DFT results

When spinel MgSc2Se4 (Fd-3m) (at 600 K) is calculated with DFT-r2SCAN, the median free path of the heat carriers is 52 nm, the median heat-carrier speed is 2.3 km/s and the median relaxation time of heat-carrying phonons is 16 ps.
When C12H6N4O2Zn (Pc) is calculated with r2SCAN+rVV10 and r2SCAN, the position of the strongest infrared absorption band is 1437 cm^-1, the IR intensity of the most intense mode is 653 km/mol, the sum of IR intensities is 4669 km/mol and the highest longitudinal-optic (LO) polar mode frequency is 3192 cm^-1.
When electrons in ordered BaTe0.2S0.8 (C2/m) is calculated with HSE06 + SOC, the thermopower at 900 K for a doping level of 1e+18 cm⁻³ is -640 uV/K, the thermopower at 900 K for a doping level of 1e+19 cm⁻³ is -442 uV/K, the thermopower at 900 K for a doping level of 1e+20 cm⁻³ is -248 uV/K and the thermopower at 900 K for a doping level of 1e+21 cm⁻³ is -80 uV/K.
We ran DFT-r2SCAN on YOF (P2_1/c) and found that its orientationally averaged clamped-ion permittivity is 3.10, its mean static relative permittivity ε_s is 9.8, its average polar phonon energy is 66 meV and its mean phonon energy is 37 meV.
When ordered Ba0.8Sr0.2S (Immm) (at 600 K) is calculated with r2SCAN+rVV10, the wavenumber below which modes carry 50% of the heat in a polycrystal with 100 nm grains is 54 cm^-1 and the wavenumber below which modes carry 90% of the heat in a polycrystal with 100 nm grains is 110 cm^-1.
We ran r2SCAN + SOC on BaCaMgP2 (barium calcium magnesium phosphide) (Cmc2_1) (remark: The undoped crystal's own electrons and holes change the coefficient by 10 μV/K or more up to 10¹⁸ per cm³ at 900 K, and the second set's often at heavier doping and lower temperature too. Those values hang on the gap, and on giving electrons and holes the same relaxation time. r2SCAN usually makes a gap too narrow. HSE06 gives these bands a gap of 1.38 eV) and found that its S_a (undoped, 600 K) is -794 uV/K, its S_a (undoped, 900 K) is -565 uV/K, its thermoelectric power of the undoped crystal parallel to the b axis at 600 K is -347 uV/K, its thermoelectric power of the undoped crystal parallel to the b axis at 900 K is -271 uV/K, its intrinsic Seebeck coefficient along the c axis at 600 K is 513 uV/K and its intrinsic Seebeck coefficient along the c axis at 900 K is 328 uV/K.
When YAgTeSe (P2_1) is calculated with r2SCAN+rVV10 (remark: without LO-TO splitting), the highest optical phonon frequency at Γ is 185 cm^-1.
We ran DFT-r2SCAN on CuAlSeS (I2_12_12_1) and found that its Cu phonon band center is 114 cm^-1, its Al phonon band center is 318 cm^-1, its Se phonon band center is 165 cm^-1 and its S phonon band center is 276 cm^-1.